Computed values

formula  symmetry  system  theory  result
ZrRuN2  R-3m  -  PET-OMat-S (machine-learned potential)  formation energy -0.77 eV per atom
trigonal InGaPSb  P3m1  (11-20) surface plane, 8.4 Å thick  PBEsol  ionization energy 5.00 eV